When the ligand redistribution SnH(CH3)3(g) + SiH4(g) → SnH2(CH3)2(g) + SiH3CH3(g) is calculated with ωB97X-D3(BJ), the ΔS_rxn at 298 K and 1 bar is 11.0 J/(mol K) and the ΔZPE_rxn is 1.8 kJ/mol.
We ran ωB97X-D3(BJ) on the gas-phase protolysis Pt(MeCp)(CH3)3 + CH3SH → Pt(CH3S)(MeCp)(CH3)2 + CH4 and found that its ΔS_rxn at 298 K and 1 bar is -43.0 J/(mol K) and its ΔZPE_rxn is 5.0 kJ/mol.
We ran ωB97X-D3(BJ) on the ligand redistribution SiBr4(g) + AlI3(g) → SiBr3I(g) + AlBrI2(g) and found that its ΔS_rxn at 298 K and 1 bar is 21.1 J/(mol K) and its ΔZPE_rxn is -0.2 kJ/mol.
We ran ωB97X-D3(BJ) on the gas-phase protolysis RhF6 + CH3CH(CH3)OH → Rh(CH3CH(CH3)O)F5 + HF (remark: spin-contaminated; a ground state's spin is unsure; a species has a lower, rearranged form) and found that its ΔS_rxn at 298 K and 1 bar is -7.4 J/(mol K) and its ΔZPE_rxn is -11.7 kJ/mol.